Calculated properties

Crystal  Method  Remark  Result
surface reaction CH₄_ads → CH₃_ads + H_ads on CoAl(110), Al/Co termination  optB88-vdW//rev-vdW-DF2  not checked against measurements  ΔE of reaction with adsorbates at infinite separation -0.29 eV
Ga diffusion along the Σ7 (321)[-111] symmetric tilt grain boundary in fcc Au  r²SCAN  this method missed its lab check  E_m of the substitutional Ga–Au vacancy pair along [1̄11] 0.44 eV; E_m of the substitutional Ga–Au vacancy pair along [14̄5] 0.44 eV; E_m of the Ga interstitial/interstitialcy along [1̄11] 0.69 eV; E_m of the Ga interstitial/interstitialcy along [14̄5] 0.72 eV